DFT results

- hexagonal Ni₂Th₂Ca (space group P6̄m2, #187): r²SCAN highest zone-centre vibrational wavenumber excluding the longitudinal-optical (LO) shift 273 cm-1, min. optical phonon freq. 42 cm-1, frequency ω for in-phase motion of calcium and its periodic copies 85 cm-1